DFT results

## monoclinic HfO2, Lu_Hf–Y_Hf pair, charge 0, atom: Lu with 7 O at 2.13 to 2.32 Å, part of the defect
r²SCAN ΔSCF results
remark: such values missed their lab check, which had only other elements
Lu 4d XPS chemical shift vs. Lu on the Hf site (q = -1): 0.54 eV
initial-state term of ΔEB(Lu 4d) (reference: Lu on the Hf site, defect charge -1): 0.57 eV
final-state relaxation contribution to the Lu 4d BE shift (reference: Lu on the Hf sublattice at charge -1): -0.03 eV